Computed values

Co2 Cu1 Fe1 N1 (P4/mmm, #123) by r²SCAN -> elastic constant C11 398 GPa, elastic constant C12 123 GPa, elastic constant C13 95.4 GPa, elastic constant C33 376 GPa, elastic constant C44 57.4 GPa, elastic constant C66 77.2 GPa